[PBEsol] Sr2Ca2SbBiO [I4mm, tetragonal]: lowest zone-center optical phonon frequency (negative if imaginary) = 63.17 cm^-1
[PET-MAD-S 1.6 (machine-learned potential)] PdAu3Cu2In3 [P-62m, hexagonal]: lowest zone-center optical phonon frequency (negative if imaginary) = 25.06 cm^-1
[PBEsol] La3IrNi2Zn3 [P-62m, hexagonal]: lowest zone-center optical phonon frequency (negative if imaginary) = 58.83 cm^-1
[PBEsol] Ca3AuIn3Ge2 [P-62m, hexagonal]: lowest zone-center optical phonon frequency (negative if imaginary) = 73.35 cm^-1
[PET-OMat-S (machine-learned potential)] ScHf2N3 [P-3m1]: lowest zone-center optical phonon frequency (negative if imaginary) = 103.9 cm^-1
[PBEsol] YPt3As [I4mm, tetragonal]: lowest zone-center optical phonon frequency (negative if imaginary) = 91.01 cm^-1
[PET-OMat-S (machine-learned potential)] RuCo4Al5 [P4/mmm, tetragonal]: lowest zone-center optical phonon frequency (negative if imaginary) = 96.24 cm^-1
[PBEsol] Ta2MnFe [Fm-3m]: lowest zone-center optical phonon frequency (negative if imaginary) = 170.1 cm^-1
[PET-OMat-S (machine-learned potential)] Pb3S2I2 [C2/m, monoclinic]: lowest zone-center optical phonon frequency (negative if imaginary) = 22.86 cm^-1
[PBEsol] TaW3N4 [P-6m2, hexagonal]: lowest zone-center optical phonon frequency (negative if imaginary) = 73.11 cm^-1
[PET-OMAD-S (machine-learned potential)] Mg4Pt3 [R-3m, rhombohedral]: lowest zone-center optical phonon frequency (negative if imaginary) = 64.12 cm^-1
[MACE-MPA-0 (machine-learned potential)] Cu6InSn [P-6m2]: lowest zone-center optical phonon frequency (negative if imaginary) = 73.84 cm^-1
[PBEsol] IrCoGe2 [P4/mmm, tetragonal]: lowest zone-center optical phonon frequency (negative if imaginary) = 62.03 cm^-1
[PBEsol] K2HfH6 [P-62m, hexagonal]: lowest zone-center optical phonon frequency (negative if imaginary) = 85.21 cm^-1
[SevenNet-l3i5 (machine-learned potential)] Y5PtS4 [I4/mmm, tetragonal]: lowest zone-center optical phonon frequency (negative if imaginary) = 36.61 cm^-1
[MACE-MPA-0+D3(BJ) (machine-learned potential)] Cs2SrZn2Se4 [C2/m, monoclinic]: lowest zone-center optical phonon frequency (negative if imaginary) = 44.53 cm^-1
[PBEsol] HfMnO4 [P2/c, monoclinic] (remark: not the ground state): lowest zone-center optical phonon frequency (negative if imaginary) = 98.06 cm^-1
[MEAM (force field)] MnFe3Co2 [Cmmm]: lowest zone-center optical phonon frequency (negative if imaginary) = 96.13 cm^-1
[PBEsol] Ca3CuIn3Si2 [P-62m]: lowest zone-center optical phonon frequency (negative if imaginary) = 84.18 cm^-1
[MACE-MPA-0 (machine-learned potential)] Ga5AlN3Sb3 [Cm, monoclinic]: lowest zone-center optical phonon frequency (negative if imaginary) = 52.95 cm^-1
[PBEsol] Ga2GeS [I-42d, tetragonal]: lowest zone-center optical phonon frequency (negative if imaginary) = 69.77 cm^-1
[rVV10] PdSnSe4 [P2/m, monoclinic]: lowest zone-center optical phonon frequency (negative if imaginary) = 78.49 cm^-1
[PET-MAD-S 1.6 (machine-learned potential)] YZrGe [P4/nmm, tetragonal]: lowest zone-center optical phonon frequency (negative if imaginary) = 99.76 cm^-1
[PBEsol] RuIr4 [R-3m, rhombohedral]: lowest zone-center optical phonon frequency (negative if imaginary) = 82.17 cm^-1